Calculated properties

According to r²SCAN, a neutral native Be interstitial in RbBe₄As₃ (P4/mmm) (64-atom cell) has a greatest distance moved by any host atom of 0.319 Å.

At the GGA-PBEsol level, neutral B in an interstitial position in USiSe (I4/mmm) (30-atom cell) shows a greatest distance moved by any host atom of 0.176 Å.

According to r²SCAN, a neutral Nb antisite on the Ti site in TiNb₂ (I4/mmm) (27-atom cell) has a greatest distance moved by any host atom of 0.071 Å.

At the r²SCAN level, a neutral native O interstitial in Zr₈NO₃ (C2/m) (36-atom cell) shows a greatest distance moved by any host atom of 0.073 Å.